| Crystal | System | Method | Remark | Result |
|---|---|---|---|---|
| reaction [Sr(H2O)9]²⁺ + C3H2O4²⁻ ⇌ [Sr(C3H2O4)(H2O)6] + 3 H2O in aqueous solution | ligand, in any protonation state: malonate | LC-ωPBE-D3(BJ)/SMD//B3LYP-D4 with no outer waters | the same calculation in ωB97M-V/SMD missed its lab check; the method's mean absolute error on like measurements is 8.8 log units | log10 of the stability constant at 25 °C 7.2 |
| single H2O molecule on a pristine freestanding hexagonal SiO2 bilayer | - | RPBE-D3(0) on r2SCAN+rVV10 geometries | r2SCAN+rVV10 missed its lab check on the few such cases measured | energy of the physisorbed state relative to the separated adsorbate and surface -0.167 eV; E(in-pore minimum) − E(sheet) − E(free gas) -0.21 eV |